We ran PBEsol on orthorhombic Ti3SrBa2O9 [Cmmm, no. 65] and found that its longest Sr bond length in the first coordination shell is 2.791 angstrom.